Calculated properties

Compound, Space group, Functional, K_0 [GPa], measured
SnPb3Te4, R3m, PET-OMat-S (machine-learned potential), 30, -
CoPtNi2, Pmmm, EAM (force field), 196, -
Mg3P, Pm-3m, r2SCAN, 54, -
LaFeS₃, Pm-3m, SevenNet-l3i5 (machine-learned potential), 106, -
BaSrRhO₄, I4mm, MACE-MPA-0 (machine-learned potential), 99, -
Fe₂PtPd₂Ni₃, Pmm2, EAM (force field), 167, -
NbNiSi₄, R-3m, PET-OMat-S (machine-learned potential), 139, -
NaHgP, P4/nmm, PBE, 41, -
CoPdNi2, I4/mmm, EAM (force field), 162, -
cubic barium ruthenate, -, PBEsol, 172, -
fluorite-type CoSi2, Fm-3m, r2SCAN, 197, "CoSi2 (Fm-3m): bulk modulus = 158 GPa (298 K, 660 A film on Si(100), from fitted C11 and C12, Brillouin scattering)"
B2 ruthenium aluminide, Pm-3m, LDA, 232, bulk modulus = 208 GPa
InAg₃O₂, Pmma, PBE, 46, -
Cr2W3N5, P-6m2, PET-OMat-S (machine-learned potential), 232, -
SiGe₁₁, P3m1, PET-OMAD-S (machine-learned potential), 68, -
GaInAsSb, P3m1, MACE-MPA-0 (machine-learned potential), 48, -